Crystal	Case	Functional	Remark	min. d(Ni–Ni), intracluster [Å]	Shortest bond length to surface O [Å]	Cluster charge by Bader (QTAIM) partitioning [e]	Cluster net spin magnetic moment from Hirshfeld analysis [μ_B]	Energy to detach the cluster from the support with its shape held frozen (positive if bound) [eV]
a 4-atom Ni cluster on bare wurtzite ZnO(10-10)	lowest flat-lying form	r2SCAN+rVV10	the program warned about an electronic state; the flat form isn't level	2.26	1.87	0.78	1.3	6.50